Simulation summary

hybrid DFT (HSE06) predicts that a Si vacancy near the interface of Al2O3 on 4H-SiC(0001) (5.9 Å into the 4H-SiC from interface 1, the Si face, (0001), of 4H-SiC against Al2O3, at a site bonded to 4 C) (remark: one site in one model; one charge is only metastable; this method missed its lab check) has a Franck–Condon level for -3 → -4 above the valence band top of 4H-SiC of 3.56 eV, a lattice relaxation energy following the vertical -3 → -4 transition of 0.39 eV, a Franck–Condon level for -4 → -3 above the valence band top of 4H-SiC of 2.77 eV, a lattice relaxation energy following the vertical -4 → -3 transition of 0.39 eV and a total mass-weighted displacement, -3/-4 of 0.9 amu^½ Å.